HSE06+D3 run on triclinic C10H2F4O2Se in P-1, triclinic finished: effective mass of electrons = 1.04 m0
mTASK run on MgGa2Se2S2 in C2, on the lattice of MgAl2Se2S2 finished: effective mass of electrons = 0.27 m0
HSEsol run on tetragonal Al2CaS4 in I422, tetragonal, uniaxial ε_[100] = +1.6%, ε⊥ = 0 finished: effective mass of electrons = 0.46 m0
LMBJ run on orthorhombic AlGaSe3 in Cmc21, orthorhombic finished: effective mass of electrons = 0.46 m0
HSE06+D3(BJ) run on triclinic C32H30O8S2 in P-1, triclinic, 0.5 GPa (remark: doubtful: the result may have an error that comes from the set-up or the analysis) finished: effective mass of electrons = 3.81 m0
r2SCAN+rVV10 run on β-OPb, biaxial ε∥ = +1.2%, (100) plane finished: effective mass of electrons = 0.34 m0
LDA run on tetragonal As4Mg2SiSn in I-4, tetragonal finished: effective mass of electrons = 0.10 m0
rev-vdW-DF2 run on SiP2O6F2 in P-3, -1.5% biaxial strain in the (0001) plane finished: effective mass of electrons = 0.56 m0
vdW-DF run on monoclinic H2KO3PS in Cm, monoclinic, biaxial ε∥ = +2%, (001) plane finished: effective mass of electrons = 0.47 m0
LDA run on rhombohedral CMgN2 in R-3m, rhombohedral, biaxial ε∥ = -1.5%, (11-20) plane finished: effective mass of electrons = 0.93 m0
LDA (VWN) run on KRbLa2O4 in P-6m2 (remark: doubtful) finished: effective mass of electrons = 0.53 m0
PBEsol run on trigonal HgSe4Te2Zn5 in P31m, trigonal finished: effective mass of electrons = 0.06 m0
r2SCAN run on rhombohedral AsK2PPb2 in R3m, rhombohedral finished: effective mass of electrons = 0.22 m0
LDA run on triclinic C6H2Al2Cl2O4 in P-1, triclinic finished: effective mass of electrons = 1.48 m0
rSCAN run on trigonal CsNaSeTe in P3m1, trigonal finished: effective mass of electrons = 0.40 m0
AK13 run on RbCaH3 in Pm-3m, +2.4% biaxial strain in the (001) plane (remark: doubtful) finished: effective mass of electrons = 0.93 m0
HSE06 run on monoclinic CuF4Pb in C2/m, monoclinic finished: effective mass of electrons = 1.61 m0
HSE06 run on orthorhombic Mg2P3Sb in Cmc21, orthorhombic finished: effective mass of electrons = 0.40 m0
MGGAC run on rhombohedral ILiO2Sr2 in R-3m, rhombohedral finished: effective mass of electrons = 0.57 m0
PBEsol run on In2Al5P7 in R3m, on the lattice of Ga2Al5P7 finished: effective mass of electrons = 0.34 m0
OFR2 run on cubic F6PbRbRh in F-43m, cubic finished: effective mass of electrons = 0.80 m0
WC run on orthorhombic N2SnZn in Pna21, orthorhombic, fixed ZnGeN2 cell finished: effective mass of electrons = 0.09 m0
TASK run on monoclinic C2HgN2S2 in C2/m, monoclinic finished: effective mass of electrons = 1.16 m0
r2SCAN+rVV10 run on trigonal Mo2O8Zr in P-3m1, trigonal, 6 GPa (remark: doubtful) finished: effective mass of electrons = 0.87 m0
rVV10 run on monoclinic C6H10O6 in C2, monoclinic, 6 GPa (remark: doubtful) finished: effective mass of electrons = 5.29 m0
mBJ run on Ag2CdSiS2Se2 in C2, +0.8% biaxial strain in the (001) plane finished: effective mass of electrons = 0.25 m0
r2SCAN run on monoclinic Cd2HgS2Te in Cm, monoclinic finished: effective mass of electrons = 0.07 m0
r2SCAN run on rhombohedral B2GaLaO6 in R-3, rhombohedral, fixed YGaB2O6 cell finished: effective mass of electrons = 1.46 m0
HSE06 run on wurtzite CdSe, under +2.25% shear between [11-20] and [0001] finished: effective mass of electrons = 0.11 m0; vs experiment: unstrained CdSe (wurtzite, P63mc): electron mass = 0.13 m_e (300 K)
r2SCAN-L run on monoclinic AuCl4K5 in C2/m, monoclinic (remark: doubtful) finished: effective mass of electrons = 0.65 m0
PBEsol run on tetragonal Cu4La4O4SSe3 in P4mm, tetragonal finished: effective mass of electrons = 0.56 m0
r2SCAN run on BiOI, sheet, +2.25% biaxial strain in its plane finished: effective mass of electrons = 0.19 m0